Calculated properties

* Mg$_{2}$ZnGa$_{2}$ in Amm2, #38: r²SCAN interband ε2 (0.5 eV) 102, interband ε2 (0.75 eV) 43, interband ε2 (1 eV) 35, interband ε2 (1.25 eV) 29, interband ε2 (1.5 eV) 23, interband ε2 (2 eV) 30
* LiY$_{4}$Se$_{5}$ in I4/m, #87: r²SCAN interband ε2 (0.5 eV) 11, interband ε2 (0.75 eV) 21, interband ε2 (1 eV) 17, interband ε2 (1.25 eV) 5.5, interband ε2 (1.5 eV) 2.7, interband ε2 (2 eV) 1.4
* Rh$_{8}$Sn in I4/mmm, #139: r²SCAN interband ε2 (3 eV) 15, interband ε2 (5 eV) 5.4
* Ca$_{2}$Pt$_{8}$Si in Amm2, #38: r²SCAN interband ε2 (0.5 eV) 99, interband ε2 (0.75 eV) 56, interband ε2 (1 eV) 41, interband ε2 (1.25 eV) 37, interband ε2 (1.5 eV) 31, interband ε2 (2 eV) 23
* BaZr$_{5}$N$_{7}$ in Cmcm, #63: r²SCAN interband ε2 (0.5 eV) 10, interband ε2 (0.75 eV) 11, interband ε2 (1 eV) 12, interband ε2 (1.25 eV) 2.9, interband ε2 (1.5 eV) 1.5, interband ε2 (2 eV) 0.95
* Ca$_{5}$Si$_{7}$ in P-62m, #189: r²SCAN interband ε2 (3 eV) 15, interband ε2 (5 eV) 8.5
* Pd2PtBi6 in P-31m: r2SCAN+rVV10 interband ε2 (0.5 eV) 122, interband ε2 (0.75 eV) 66, interband ε2 (1 eV) 51, interband ε2 (1.25 eV) 52, interband ε2 (1.5 eV) 38, interband ε2 (2 eV) 24
* Tb$_{3}$Pt$_{2}$Ga$_{9}$ in Immm, #71: r²SCAN interband ε2 (3 eV) 18, interband ε2 (5 eV) 9.3
* La$_{2}$Al$_{3}$Sn$_{3}$ in Pmmm, #47: r²SCAN interband ε2 (3 eV) 11, interband ε2 (5 eV) 7.1
* BaSrPd in C2/m: r2SCAN+rVV10 interband ε2 (3 eV) 5.9, interband ε2 (5 eV) 3.0
* Pd$_{7}$AuGa$_{2}$ in I4/mmm, #139: r²SCAN interband ε2 (0.5 eV) 36, interband ε2 (0.75 eV) 32, interband ε2 (1 eV) 33, interband ε2 (1.25 eV) 26, interband ε2 (1.5 eV) 22, interband ε2 (2 eV) 16
* Mg2Rh5CuSi2 in P4/mbm: r²SCAN interband ε2 (0.5 eV) 83, interband ε2 (0.75 eV) 51, interband ε2 (1 eV) 26, interband ε2 (1.25 eV) 23, interband ε2 (1.5 eV) 22, interband ε2 (2 eV) 15
* BaMg$_{6}$Tl$_{2}$ in P4/mmm, #123: r²SCAN interband ε2 (3 eV) 7.4, interband ε2 (5 eV) 1.9
* MgInGa in P-62m, #189: r²SCAN interband ε2 (3 eV) 9.5, interband ε2 (5 eV) 1.8
* La$_{2}$Rh$_{2}$Pd in Immm, #71: r²SCAN interband ε2 (3 eV) 18, interband ε2 (5 eV) 8.5
* Zr$_{2}$Rh$_{5}$AlB$_{2}$ in P4/mbm, #127: r²SCAN interband ε2 (3 eV) 16, interband ε2 (5 eV) 13